First-principles data

DFT (PBEsol) predicts that Hf substituting for Y (site 1 of 2) in Y2Sc2AlN5 (R3m) (1 in 6) (remark: doubtful) has a ΔE_sub of -1.10 eV.
WC predicts that Co₂PtPdSi₂ (P4̄m2, #115) has a density of electronic states g(E) within roughly 0.4 eV on either side of the Fermi level of 0.535 states/eV per atom.
DFT (PBEsol) predicts that a (112̄0)-oriented FeCoNi surface (P3m1, #156) (t_film = 6.1 Å) has a surface energy per unit area of 2.68 J/m2.
PET-OMAD-S (machine-learned potential) predicts that a (112̄0)-oriented ZrMoN₂ surface (P6̄m2, #187) (t_film = 8.9 Å) has a surface energy per unit area of 1.77 J/m2.
optB88-vdW gives a (100)-oriented TaNi₃ surface (Pmmn, #59) (t_film = 8.5 Å) an electron work function of 4.96 eV.
DFT-LDA predicts that Se substituting for As in zinc-blende AlAs (F-43m) (1 in 16) has a calculated max. energy gap near EF of 1.431 eV and a calculated energy of the lowest unoccupied state relative to the highest occupied state of 0.000 eV. When undoped AlAs (F-43m) is measured, the band gap is 2.2 eV (298 K).
MACE-MPA-0+D3(BJ) (machine-learned potential) gives ZrSnS₂Se₂ (Pm, #6) a G_Hill of 22.15 GPa, a polycrystalline Young's modulus (Hill) of 56.19 GPa and a VRH Poisson's ratio of 0.268.
DFT (PBEsol) predicts that FeCoNiAl (P4mm, #99) has a density of electronic states g(E) within roughly 0.2 eV on either side of the Fermi level of 0.881 states/eV per atom, an average electron speed at the Fermi level of 2.404 10⁵ m/s, a spin polarisation of the electronic states near the Fermi level of -58.06 % and a largest atomic spin magnetic moment of 2.760 Bohr magnetons.
DFT (PBEsol) predicts that a (112̄0)-oriented InGaSbBi surface (R3m, #160) (t_film = 9.1 Å) has an average nearest-neighbor distance of 2.731 Å, a film thickness measured between the outermost atomic centers of 7.947 Å and a minimum atomic pair distance r_min of 2.654 Å.
optB88-vdW gives a (010)-oriented PtNiCu₂ surface (C2/m, #12) (t_film = 3.9 Å) an electron work function of 4.73 eV.
rSCAN gives the (001) surface of W2MoSi6 (C222) (6.6 Å film) an electron work function of 4.34 eV.
DFT-LDA gives V_Se[0] (site 4 of 6) in a sheet of BiSb₃Se₆ (calculated in a cell of 20 atoms) an electron work function of 4.81 eV.